Crystal, Symmetry, System, Method, Remark, Heat of formation [eV per atom]
KGaSnS4, No. 82, -, PBEsol+D3(BJ), -, -0.88
Ti3Cu2Ga3, No. 189, -, PBEsol, -, -0.33
GaAlSb2, P63mc, -, rev-vdW-DF2, -, 0.05
Sr2Rh2GeSi, No. 99, -, HSE06, doubtful: it includes the strain energy of another functional's geometry, -0.87
RuCo2NiAl4, No. 123, -, r²SCAN, doubtful, -0.63
MoCu3RuNi3, No. 38, -, PBEsol, -, 0.17
In2GaAlAs4, No. 160, -, LDA, doubtful: it includes the strain energy of another functional's geometry, -0.29
Sc5C3N, No. 186, -, BEEF-vdW, -, -0.68
Zn2SeTe, No. 160, R3m order with 38% unlike pairs, PET-OMat-S (machine-learned potential), -, -0.57
Hf5C4As, No. 71, -, MACE-MPA-0 (machine-learned potential), -, -0.86
Nb2V2B3, No. 12, -, HSE06, -, -0.51
CoAu5In2, Pmm2, -, PBEsol, -, -0.02
In4Ga2P3As3, No. 156, -, SCAN, -, -0.32
BaCuSi, No. 194, -, r²SCAN, -, -0.30
In2AlF6, No. 12, -, PBEsol, -, -2.65
TlGa2, I4/mmm, -, SevenNet-l3i5 (machine-learned potential), -, 0.06